Crystal, Space group, Theory, Result
W(BO₃)₂, No. 12, r²SCAN+rVV10, mean Bader charge (W) 3.30 e; mean Bader charge (B) 2.44 e; mean Bader charge (O) -1.36 e
Hf₂Co₁₂P₇, No. 174, r2SCAN meta-GGA, "electrons per atom (filled shells, Hf 5d) 3.3; band centre from the Fermi level (filled shells, Hf 5d) -3.68 eV; electrons per atom (filled shells, Co 3d) 7.9; band centre from the Fermi level (filled shells, Co 3d) -2.44 eV; electrons per atom (filled shells, P 3p) 3.7; band centre from the Fermi level (filled shells, P 3p) -5.87 eV"
NiIn₁₀S₁₀, No. 55, r2SCAN meta-GGA, electron mass (along c) 0.074 m_e; electron mass (along b) 0.31 m_e; electron mass (along a) 0.39 m_e
HfIrPdGa, No. 216, r2SCAN meta-GGA, plasma frequency 5.00 eV; rms Fermi velocity 5.60 ×10⁵ m/s; resistivity times mean free path 11.7 ×10⁻¹⁶ Ω m²